Computed values

(101) surface of α-cristobalite SiO2 with 4.9 Q³ silanols per nm², reaction O-GeH3* + NH3 → O-GeH2(NH2)* + H2 (co-reactant's ligand exchange; following O-H* + Ge2H6 → O-GeH3* + GeH4; the grafted Ge is bonded to one O of the surface; GeH3 = germyl), periodic cell with a 1.63 nm² cross section by transition-state theory on rev-vdW-DF2//r²SCAN+rVV10 (remark: r2SCAN+rVV10 missed its lab check on barriers) -> log10 of the rate constant of crossing the barrier in s⁻¹ (from the adsorbed state, 300 °C) -4.0, log10 of the rate constant of crossing the barrier in s⁻¹ (from the adsorbed state, 400 °C) -1.9